Simulation summary

With r2SCAN+rVV10, we obtain for rhombohedral MnZnSn2O6 (R3) a largest local magnetic moment (spin contribution) of 4.324 Bohr magnetons.